Computed values

the gas-phase ion-pair formation e⁻ + BMe3(NHMe2) → BMe2(NHMe2)⁺ + CH3⁻ + e⁻ was studied in r²SCAN-D4//ωB97X-D3(BJ) (remark: not checked against measurements), where its reaction threshold energy from thermochemistry at 0 K equals 8.22 eV.